compound	symmetry	functional	unscreened plasma energy ħω_pl [eV]	Fermi-surface rms of the electron group velocity [×10⁶ m/s]	spin-summed density of states at the Fermi energy [per eV per atom]	electron-phonon coupling strength	electron–phonon transport coupling constant λtr	λtr-weighted median phonon energy [meV]
Zr2Si	I4/mcm	DFT-r2SCAN	3.5	0.46	0.43	0.23	0.24	21